Calculated properties

Calculations on the etch step (*Si)2(*SiCl)Si• + COF2(g) → (*Si)2(*SiCl)SiF + COF(g) (the dangling bond taking F from COF2) on Si(100)-(2×1), with one Cl on each dimer atom (1.18 nm² cell) with transition-state theory on r2SCAN+rVV10 (remark: this method missed its lab check on barriers; semilocal DFT tends to lower or remove radicals' barriers) yield a log₁₀ of the barrier-crossing rate (s⁻¹ per free site) from the gas phase at 250 °C and 1 Torr of -5.6 and a log₁₀ of the barrier-crossing rate (s⁻¹ per free site) from the gas phase at 600 °C and 1 Torr of -1.8.

Calculations on the reaction O-HfCl3* + H2O → O-HfCl2(OH)* + HCl (co-reactant's ligand exchange; following O-H* + HfCl4 → O-HfCl3* + HCl; the grafted Hf is bonded to one O and one OH of the surface) on α-cristobalite SiO₂(101) terminated by 4.9 non-geminal single silanol groups per nm² (1.63 nm² cell) with transition-state theory on r2SCAN+rVV10 (remark: this method missed its lab check on barriers; the products lie above the transition state) yield a log10 r (r in s⁻¹ per free site), from the gas phase at 1 Torr and 200 °C of 3.3, a log10 r (r in s⁻¹ per free site), from the gas phase at 1 Torr and 300 °C of 3.3, a log10 r (r in s⁻¹ per free site), from the gas phase at 1 Torr and 400 °C of 3.3, a lg(k/s⁻¹), adsorbed state → TS, at 100 °C of 1.2, a lg(k/s⁻¹), adsorbed state → TS, at 200 °C of 3.9 and a lg(k/s⁻¹), adsorbed state → TS, at 300 °C of 5.6.